With SCAN+rVV10, we obtain for the (101) face of tetragonal Ti$_{2}$Ge (space group I4/mcm, #140) (slab thickness = 7.8 Å) a density of states within about 0.2 eV of the Fermi level of 0.854 states/eV per atom.